First-principles data

## AgSnGe$_{2}$Te$_{4}$ in P2/m
DFT-PBEsol results
calculated band gap: 0.00 eV